Computed values

formula  symmetry  system  theory  remark  result
MoW2(001) surface  I4/mmm, #139  14.2 Å film  DFT-PBEsol  -  density of states within about 0.2 eV of the Fermi energy 0.825 states/eV per atom
quicksilver  -  (101) slab, about 12 Å thick, with Cd for the outermost Hg  PBEsol+SOC  -  density of states within about 0.2 eV of the Fermi energy 0.313 states/eV per atom
FeCoB  Ima2  (010) surface, 7.5 Å film  DFT-PBEsol  -  density of states within about 0.2 eV of the Fermi energy 0.849 states/eV per atom; spin polarisation near the Fermi level -43.99 %; maximum site-projected spin moment 2.588 Bohr magnetons
WC-type molybdenum monophosphide(11-20) surface  -  9.7 Å film  DFT (LDA)  -  density of states within about 0.2 eV of the Fermi energy 0.917 states/eV per atom
ordered W0.8Mo0.2(010) surface  Fmmm, #69  9.0 Å film  DFT-r2SCAN  doubtful  density of states within about 0.2 eV of the Fermi energy 0.748 states/eV per atom
ThGaSi  I-4m2  -  DFT-r2SCAN  -  density of states within about 0.2 eV of the Fermi energy 0.648 states/eV per atom
Ir4Pd  C2/m  (100) surface, 4.0 Å film  DFT (LDA)  -  density of states within about 0.2 eV of the Fermi energy 1.853 states/eV per atom
PtTiSi2(010) surface  Pmn2_1, #31  10.9 Å film  DFT-PBE  -  density of states within about 0.2 eV of the Fermi energy 0.541 states/eV per atom